Computed values

## S7 Se3 Sn4 Ti1 [No. 156], P substituting for Se (site 1 of 3), 16.7% P substitution
DFT-LDA results
remark: doubtful
net spin moment of the cell: 0.049 μB
largest spin moment on one atom: 0.016 μB

## Cd1 Mg1 Pb2 Se6 Sn2 [No. 5]
rev-vdW-DF2 results
remark: doubtful: it includes the strain energy of another functional's geometry
energy of mixing from PbSnCdSe3 and PbSnMgSe3 in the Imm2 structure: -0.610 meV/atom

## Ga2 Mg1 N8 P2 Zn3 [No. 1]
PET-OMAD-S+D3(BJ) (machine-learned potential) results
shear modulus (Hill average): 94.50 GPa
Young's modulus (Hill average): 242.7 GPa
highest zone-centre vibration of the computed cell: 931.3 cm⁻¹
energy of mixing from Mg2GaPN4 and Zn2GaPN4 in the Pmn21 structure: -2.531 meV/atom
Poisson's ratio (Hill average): 0.284
longitudinal speed of sound in a polycrystal: 7.704 km/s

## Ba1 Ga1 S4 Sb1 [No. 11], Zn substituting for Ga, 1 in every 4 substituted
DFT (PBEsol) results
substitution energy: 1.30 eV

## F3 In2(010) slab [No. 12], t_film = 4.3 Å
AM05 results
ionization energy: 5.76 eV

## Br1 F2 Na1 Sn1(010) slab [No. 11], t_film = 8.1 Å
HSE06 hybrid DFT results
ionization energy: 6.21 eV

## Al1 In6 Sb7 [No. 8], Pb substituting for In (site 4 of 6), 1 in every 18 substituted
HSE06 hybrid DFT results
remark: doubtful
net spin moment of the cell: 0.500 μB
largest spin moment on one atom: 0.043 μB

## Nb3GaC2 [P63/mmc]
r²SCAN+SOC results
density of states within about 0.4 eV of the Fermi level: 0.288 states/eV per atom

## Ce1 H1 Se1 [No. 194], As substituting for Se, 1 in every 8 substituted
SOGGA results
density of states within about 0.4 eV of the Fermi level: 2.171 states/eV per atom
spin polarisation near the Fermi level: 72.03 %
net spin moment of the cell: 6.767 μB
largest spin moment on one atom: 0.812 μB

## Ag1 Ba2 In4 Zn3 [No. 21], Cd substituting for In (site 2 of 3), 1 in every 12 substituted
r2SCAN meta-GGA results
substitution energy: 0.30 eV

## Co1 Fe4 Zr5 [No. 123]
DFT (PBEsol) results
magnetic moment: 0.08 μB per atom

## Al4 Pd5 Ta1(110) slab [No. 123], t_film = 4.2 Å
DFT (PBEsol) results
remark: doubtful
density of states within about 0.2 eV of the Fermi level: 0.492 states/eV per atom

## Ag3 Al2 Ga1 [No. 59], neutral Ag vacancy (site 1 of 2), 24-site supercell
mBEEF results
remark: doubtful
density of states within about 0.4 eV of the Fermi level: 0.245 states/eV per atom

## Mo1 Ru1 V1(100) slab [No. 129], t_film = 4.5 Å
BEEF-vdW results
remark: doubtful: it includes the strain energy of another functional's geometry
surface energy: 3.06 J/m²

## Al1 Ga4 In3 Sb8 [No. 8], neutral Sb-on-In antisite defect (site 1 of 3), 48-site supercell
r2SCAN meta-GGA results
remark: doubtful: the moment doesn't fit the electron count, so bands are partly filled on this k-mesh
net spin moment of the cell: 0.661 μB
largest spin moment on one atom: 0.143 μB

## Nb2 Pt5 Rh5 [No. 12]
r2SCAN meta-GGA results
density of states within about 0.4 eV of the Fermi level: 0.817 states/eV per atom

## In1 Ni1 O3 [No. 62]
HSE06 hybrid DFT results
magnetic moment: 0.20 μB per atom

## Cs5CuBi2 [R-3m]
r2SCAN meta-GGA results
theoretical widest gap near the Fermi level: 0.857 eV
theoretical gap between filled and empty levels: 0.857 eV

## KCrS2 [P-3m1], (10-10) surface, 12.4 Å film
HSE06 hybrid DFT results
mean distance to the nearest neighbour: 2.543 Å
distance between the film's outermost nuclei: 11.10 Å
shortest distance between two atoms: 2.293 Å

## Hf3 S5 Te1 [No. 157], neutral Te-on-S antisite defect (site 1 of 2), relative to the pure elements, supercell of 27 atoms
BEEF-vdW results
remark: doubtful: it includes the strain energy of another functional's geometry
formation energy: 1.56 eV

## Cd1 Cu2 Si1 Te4 [No. 42]
HSE06 hybrid DFT results
theoretical band gap: 1.33 eV

## Al1 Rh2 Sc3(110) slab [No. 123], t_film = 9.1 Å
rev-vdW-DF2 results
remark: doubtful
density of states within about 0.2 eV of the Fermi level: 0.722 states/eV per atom

## Ga1 Pd3 Pt12 [No. 123], neutral Pd vacancy (site 1 of 2), relative to the pure elements, supercell of 32 atoms
vdW-DF2 results
remark: doubtful: it includes the strain energy of another functional's geometry
formation energy: -0.97 eV

## In4GaP4Sb [Imm2], (010) surface, 8.4 Å film
TM results
electron affinity: 4.00 eV